SbGaSe2Te [R3m], pressure: 4 GPa
functional: rev-vdW-DF2
remark: doubtful: the average over energy may be far from the value at the Fermi level itself, and can even change the other way
mean density of states in a window of roughly ±0.2 eV centred on EF: 0.304 states/eV per atom

Y3SiC [Pm-3m]
functional: PET-OMat-S (machine-learned potential)
formation enthalpy: -0.52 eV per atom

Te3As4 [R-3m], +2.4% biaxial strain parallel to (0001)
functional: r²SCAN+D4
computed electronic band gap: 0.00 eV

C22H2F10O2S3 [P-1]
functional: HISS
computed electronic band gap: 2.74 eV

Li2Sr2STeF2 [P4mm]
functional: rev-vdW-DF2
formation enthalpy: -2.51 eV per atom

Rb2MgBr2Cl2 [I4/mmm], on the lattice of Cs2MgBr2Cl2
functional: DFT-PBEsol
hole effective mass (harmonic mean over directions): 2.189 mₑ

KH2PO3Se [Cm]
functional: DFT-PBEsol
Debye temperature from elastic constants: 305.8 K
hole effective mass (harmonic mean over directions): 4.064 mₑ

Al2Ga2BAs5 [Cm], Cm chemical order, 58% hetero-pairs
functional: DFT-r2SCAN
atomic volume: 20.8 A^3/atom

Al4Co3 [I4/mmm]
functional: DFT-r2SCAN
crystal density: 5.381 g/cm³
mean nearest-neighbour distance: 2.463 angstrom
a: 3.018 angstrom
lattice constant c: 19.29 angstrom
mean first-shell distance at the Co site: 2.504 angstrom

ordered In0.625Ga0.375Se [Pm]
functional: evGW@r²SCAN
computed minimum direct band gap: 1.823 eV

C7H7NO3S [P-1]
functional: r²SCAN+D3(BJ)
formation enthalpy: -0.18 eV per atom

Ta2NbS4 [Pm]
functional: DFT-r2SCAN
atomic volume: 19.3 A^3/atom

Pd2NiLa3Mg3 [P-62m], -1% biaxial strain parallel to (10-10)
functional: DFT-HSE06
mean density of states in a window of roughly ±0.2 eV centred on EF: 0.595 states/eV per atom
energy relative to the unstrained structure: 1.041 meV atom⁻¹
average in-plane stress (tensile positive): -0.710 GPa

Ga4CdP4Se [Cm]
functional: SevenNet-0 (machine-learned potential)
elastic stiffness c44: 20.36 GPa
νH: 0.331
aggregate compressional wave velocity VP: 4.743 km s⁻¹
vt (polycrystal): 2.384 km s⁻¹
Debye temperature from elastic constants: 283.1 K

ordered Sn0.5Ge1.5Pb3 [R3m]
functional: AM05
remark: doubtful: it includes the strain energy of another functional's geometry
formation enthalpy: 0.30 eV per atom

Ta2Co7 [C2/m]
functional: HSEsol
net magnetic moment μ: 1.26 Bohr magnetons per atom

Ta3Hf2W3C8 [P2/m]
functional: DFT-PBEsol
atomic volume: 10.9 A^3/atom

GaIn4Sb2As3 [Cm], -0.5% biaxial strain parallel to (100)
functional: DFT-r2SCAN
energy relative to the unstrained structure: 0.527 meV atom⁻¹
average in-plane stress (tensile positive): -0.541 GPa

Bi2In4SeS [I-4m2]
functional: DFT-PBEsol
atomic volume: 26.4 A^3/atom

Ir2Ti2Y [I4/mmm]
functional: r²SCAN+rVV10
formation enthalpy: -0.88 eV per atom

Ni2PdCo5 [R3m], pressure: 5 GPa
functional: MACE-MPA-0 (machine-learned potential)
atomic volume: 11.3 A^3/atom

AlBiCu2Se4 [I-42m]
functional: DFT-HSE06
computed electronic band gap: 0.84 eV

AuK3Cs2O2Te [P-4m2]
functional: HISS
computed electronic band gap: 2.88 eV

Ni3Mo [Pmmn], (001) biaxial strain, ε∥ = +2.4%, ε⊥ = 0
functional: MACE-MPA-0 (machine-learned potential)
energy relative to the unstrained structure: 21.36 meV atom⁻¹
average in-plane stress (tensile positive): 11.24 GPa